{"compound": "the intermediate in the aqueous cleavage of the Ge-Si bond of Ge(OH)3-SiH3 (a cluster model of SiGe) by HF2⁻ with NH4⁺", "system": "3 further explicit waters, etchant at 1 mol/L, its parts already together, associative path; at this point: adduct", "method": "ωB97M-V/SMD//B3LYP-D4", "Wiberg bond order (WBO) of the germanium–silicon bond to the leaving group": 0.91, "partial charge on the central Ge from IAO population analysis [e]": 1.33, "IAO-derived partial atomic charge on the Si being displaced [e]": 0.41, "Wiberg bond index (WBI) for the new Ge-F bond": 0.34}